Calculated properties

1. MeOH adsorbed on bare Ge(111), with adatoms and rest atoms (2×2), non-dissociative adsorption, θ = 0.60 nm⁻²: r²SCAN+rVV10 shortest nonbonded distance from adsorbate O to surface Ge 2.62 Å, largest change in O-H bond length on adsorption 0.013 Å, largest change in C-O bond length on adsorption 0.008 Å, largest change in C-H bond length on adsorption -0.003 Å